monoclinic intermetallic Ag$_{3}$In$_{2}$Sn$_{2}$ in C2/m, monoclinic / r²SCAN / C$_{46}$: -8.6 GPa
tetragonal CsAuBr3 perovskite in I4/mmm / r2SCAN+rVV10 / C$_{11}$: 35.0 GPa / C$_{12}$: 21.3 GPa / C$_{13}$: 5.6 GPa / C$_{33}$: 41.1 GPa / C$_{44}$: 6.0 GPa / C$_{66}$: 10.4 GPa
monoclinic chromium tantalum selenide (CrTaSe$_{4}$) in P2/m, monoclinic / r2SCAN+rVV10 / C$_{11}$: 107 GPa / C$_{12}$: 19.1 GPa / C$_{13}$: 11.5 GPa / C$_{22}$: 106 GPa / C$_{23}$: 13.6 GPa / C$_{33}$: 39.1 GPa
orthorhombic intermetallic SrMnAl$_{4}$ in Pmma, orthorhombic / r²SCAN / C$_{44}$: 49.8 GPa / C$_{55}$: 36.9 GPa / C$_{66}$: 71.2 GPa
triclinic CrO(PO$_{4}$) in P$\bar{1}$, triclinic / r2SCAN+U / C$_{11}$: 129 GPa / C$_{12}$: 67.3 GPa / C$_{13}$: 33.7 GPa / C$_{22}$: 120 GPa / C$_{23}$: 24.1 GPa / C$_{33}$: 74.8 GPa
orthorhombic intermetallic ZrTiFe in Imma, orthorhombic / r²SCAN / C$_{11}$: 214 GPa / C$_{12}$: 66.5 GPa / C$_{13}$: 62.2 GPa / C$_{22}$: 184 GPa / C$_{23}$: 97.1 GPa / C$_{33}$: 140 GPa
hexagonal praseodymium vanadium germanide (PrVGe$_{3}$) in P6$_{3}$/mmc, hexagonal / r²SCAN / C$_{11}$: 200 GPa / C$_{12}$: 64.9 GPa / C$_{13}$: 42.6 GPa / C$_{33}$: 149 GPa / C$_{44}$: 63.7 GPa
C20H24N2 in P-1 / r2SCAN+rVV10 / C$_{11}$: 14.8 GPa / C$_{12}$: 6.2 GPa / C$_{13}$: 4.7 GPa / C$_{22}$: 24.1 GPa / C$_{23}$: 7.5 GPa / C$_{33}$: 25.6 GPa